| formula | symmetry | theory | remark | result |
|---|---|---|---|---|
| TiSiN$_{2}$O | Cc | MVS | doubtful | effective mass of electrons 6.17 m0 |
| Ir$_{2}$InGa | P4/mmm | vdW-DF-cx | - | density of electronic states g(E) within roughly 0.2 eV on either side of the Fermi level 0.324 states/eV per atom; mean carrier speed at the Fermi energy 7.660 10⁵ m/s |
| K$_{2}$LuTlI$_{6}$ | R3 | DFT-HSE06 | - | computed VBM–CBM gap 4.09 eV |
| LaRh$_{2}$P$_{2}$ | I4/mmm | PET-OMat-S (machine-learned potential) | - | shear modulus (VRH average) 20.69 GPa; E$_{Hill}$ 58.00 GPa; c$_{11}$ 215.4 GPa; c$_{12}$ 91.44 GPa; c$_{13}$ 73.55 GPa; c$_{33}$ 88.68 GPa |
| FeGaPb | F-43m | DFT-PBEsol | not the ground state | bulk modulus K 72 GPa |
| Y4MnFeZn2C2 | I4/mmm | HSEsol | doubtful | V/N 19.0 Å3/atom |
| Mg$_{2}$PdO$_{4}$ | Cmmm | WC | - | bulk modulus K 110 GPa |
| Hf$_{2}$TaNb$_{5}$S$_{12}$ | P1 | GFN1-xTB (tight binding) | doubtful | effective mass of electrons 2.09 m0 |